First-principles data

Task: estimate the HSE06 ΔSCF result for a Zn atom (bonded to 3 O at 1.97 to 2.07 Å and 1 N at 2.00 Å; bonded to the added N; 3.1 Å into the amorphous InGaZn4O7 from the interface) at an O vacancy with added N (charge +4; spin moment 1 μB; 1.7 Å into the amorphous InGaZn4O7 from the interface) in a stack of amorphous Al2O3 on amorphous InGaZn4O7 (remark: atoms' shifts narrowly missed their lab check; one small model of the interface; the mean of any spin-split line; includes a wider rearrangement of the stack; atoms move off their sites).
Answer: change in the same atom's Zn 2p binding energy on introducing the defect 0.87 eV

Q: What does PBE0-D3(BJ)//ωB97X-D3(BJ) give for the pre-reaction complex of the gas-phase ligand exchange MoH2Cl2 + AlH3 → MoH3Cl + AlH2Cl (multiplicity = 3) (remark: not checked against measurements)?
A: The enthalpy at 298 K with respect to the infinitely separated reactants is -145.9 kJ/mol.

Task: estimate the r2SCAN ΔSCF on r2SCAN+rVV10 geometries result for a surface Mg atom (bonded to 5 O; 2.2 Å below the adsorbate-free surface's top heavy atom) beside intact adsorbed TaCl5 on pristine MgO(100) (at a coverage of 0.71/nm²) (remark: its lab check passed, but had no case like this; its calibration, in a metal, may not carry over; a bond of the surface opens).
Answer: binding energy E_b of the magnesium 2p3/2 level with respect to the vacuum level of the surface without adsorbates (calibrated to one measured line) 53.57 eV

Q: What does r2SCAN + T-matrix and Boltzmann transport give for Ni on a lattice site (Ni_Ge) in germanium-I (charge state 0, 1×10²⁰ defects per cm³) (remark: this method missed its lab check; rough, as its electronic state depends on the k-points)?
A: The k_L (T = 200 K) is 25.6 W m⁻¹ K⁻¹, the k_L (T = 400 K) is 17.3 W m⁻¹ K⁻¹ and the k_L (T = 600 K) is 13.2 W m⁻¹ K⁻¹.

Task: estimate the PBEsol on r2SCAN geometries result for vacancy-assisted Zn migration in HfC (hafnium carbide) (Fm-3m, No. 225) (substituting for Hf, as a complex with a vacant Hf site) (remark: the same calculation in r2SCAN missed its lab check).
Answer: Q at fixed vacancy concentration 2.84 eV

Task: estimate the RPBE on r2SCAN geometries result for vacancy-assisted Ag migration in Al3 Ru2 (I4/mmm, No. 139) (substituting for Al, as a complex with a vacant Al site) (remark: not checked against measurements).
Answer: vacancy–solute binding energy, positive for attraction 0.22 eV

Task: estimate the r2SCAN+rVV10 result for the band of the Si-O stretch of OH bonded to Si (the lower in wavenumber of 2 such; one mode per cell) on α-quartz SiO2(0001) with a geminal silanol density of 9.7 nm⁻² (A_cell = 1.4 nm²) (remark: such values missed their lab check in r2SCAN+rVV10; less sure, as it couples to atoms that were held).
Answer: vibrational frequency in the harmonic approximation 905 cm^-1 and ω_harm (D in place of H) 901 cm^-1

Q: What does LAK on r2SCAN geometries give for an O atom (bonded to 3 In; to 2 In and 1 Zn without the defect; 3.43 Å from the defect) at an O vacancy (charge +2; the missing O was bonded to 4 In; nearest metals In at 1.8 Å, In at 2.4 Å, In at 2.9 Å, In at 3.0 Å and Zn at 3.2 Å) in a-InZnO (In:Zn = 5:1) (remark: such values missed their lab check; a learned potential made the glass)?
A: The ¹⁷O quadrupole coupling constant (C_Q) is 3.61 MHz.

Q: What does HSE06 ΔSCF on r2SCAN+rVV10 geometries give for an N atom (bonded to 2 H and N, and to Hf of the surface; donating an H bond to F; one of 2 alike) of intact adsorbed N2H4 on fluorinated monoclinic HfO2(001), with 7.6 bridging F per nm² (coverage 0.95 per nm²) (remark: not checked against measurements; one of several forms of this termination; the surface is metastable, as it has a lower form)?
A: The N 1s binding energy minus that of N bonded to 2 H and N in gaseous N2H4 is 1.22 eV.

Task: estimate the r²SCAN result for an O atom (bonded to 1 In and 3 Zn; 3.96 Å from the defect) at an O vacancy with two H 4.3 Å away (charge 0; as two H on metals; the missing O was bonded to 4 In; the metals nearest to the vacant site are In at 2.2 Å, In at 2.7 Å, In at 2.7 Å, In at 2.9 Å and Zn at 3.0 Å) in amorphous In-Zn oxide (In:Zn = 1:2) (remark: not checked against measurements; a learned potential made the glass; includes a lasting rearrangement of the glass; with the core hole its sign may differ).
Answer: initial-state O 1s core-level shift (CLS) from the mean O binding energy in the defect-free film 0.62 eV and ΔE_B(O 1s, initial state) with respect to the same site in the defect-free cell -0.06 eV

Task: estimate the r2SCAN on r2SCAN+rVV10 geometries result for the reaction Al-O + HCl → Al-Cl + H-O of one molecule with one Al-O bond in amorphous Al2SiO5 (at one 1.91 Å bond picked as typical, with the attacked Al bonded to 6 O, and the leaving O to 3 Al at angles of 95° and 164° to the bond) (remark: the same calculation in r2SCAN+rVV10 missed its lab check on reaction energies; a learned potential made the glass; other bonds change too; the search is unsure in glasses with a metal; the molecule falls apart with no barrier).
Answer: energy of the product minus that of the free molecule plus the empty glass 1.24 eV

Q: What does r2SCAN + Landauer transport give for O at the symmetric Σ5 (310)[001] tilt GB in W (bcc) (interstitial, 3.15 solute atoms/nm²) (remark: this method missed its lab check on pure metals' clean boundaries; the solute changed the boundary's structure; may not be converged)?
A: The excess specific resistance relative to the clean boundary is 0.37 fΩ m², the ASR (area-specific resistance) is 1.50 fΩ m², the average electron reflection coefficient is 56.7 % and the area-normalized Landauer conductance is 0.3771 ×10¹⁵ S/m².

Q: What does r2SCAN+rVV10//rev-vdW-DF2 give for CH3CCHCCH3* → CH3CCHCCH2* + H* on the Al-terminated Ni2Al3(10-11) surface (remark: not checked against measurements)?
A: The energy change of the surface reaction, each species adsorbed on its own is 0.09 eV.

Task: estimate the binary-encounter-Bethe (BEB) theory on G0W0 levels//ωB97X-D3(BJ) result for gaseous NiF(dmamp) (name: (1-dimethylamino-2-methyl-2-propoxo)fluoronickel) (remark: not checked against measurements).
Answer: electron-impact ionisation rate coefficient for Maxwellian electrons at kT = 2 eV 3.9e-16 m³/s, electron-impact ionisation rate coefficient for Maxwellian electrons at kT = 3 eV 3.5e-15 m³/s, electron-impact ionisation rate coefficient for Maxwellian electrons at kT = 5 eV 2.5e-14 m³/s and electron-impact ionisation rate coefficient for Maxwellian electrons at kT = 10 eV 1.5e-13 m³/s

Task: estimate the r²SCAN result for an In atom (bonded to 6 O; 2.82 Å from the defect) at interstitial H (charge -1; as H on metal; nearest metals Ga at 1.6 Å, Ga at 2.2 Å, Ga at 2.6 Å, In at 2.8 Å and Ga at 3.1 Å) in a-InGaO (In:Ga = 1:2) (remark: not checked against measurements; a learned potential made the glass; usually not the lowest form at this charge; without the cell's charged background, about 0.2 eV higher per unit of positive charge; with the core hole its sign may differ).
Answer: initial-state In 1s core-level shift (CLS) from the mean In binding energy in the defect-free film -0.36 eV and ΔE_B(In 1s, initial state) with respect to the same site in the defect-free cell -0.01 eV

Task: estimate the rev-vdW-DF2 result for solid Mg(C6H8B)2 (C6H8B has SMILES CB1C=C[CH-]C=C1) (molecular crystal, space group P21/c, 2 formula units per primitive cell) (remark: this method missed its lab check on differences between like compounds).
Answer: zero-point energy change on sublimation -4.4 kJ/mol